formula  symmetry  case  method  remark  result
(001) LaPdGe2 surface  Cmcm  4.4 Å slab  HSE06 hybrid DFT  doubtful: it includes the strain energy of another functional's geometry  surface energy σ 1.08 J m-2
SbSeCl  P63mc  Te substituting for Se, 1 out of 18  BEEF-vdW  -  substitution energy E_sub 0.22 eV
Mg2LaNbN4  Pmn21  Ce substituting for La, 1 in 4  PBEsol+SOC  -  total magnetic moment per cell 0.948 μ_B; highest spin moment of any atom 0.719 μ_B; largest absolute orbital contribution to an atom's magnetic moment 0.639 μ_B
TiAl3-type TaPd3  -  Pt substituting for Pd (site 2 of 2), 1 out of 27  r2SCAN meta-GGA  -  substitution energy E_sub -0.53 eV